DFT results

| Formula | Symmetry | Method | Mean Pb–neighbor distance (6 nearest neighbors) [angstrom] |
|---|---|---|---|
| orthorhombic SnPbGeSiO$_{8}$ | Pmmm | PBEsol | 2.101 |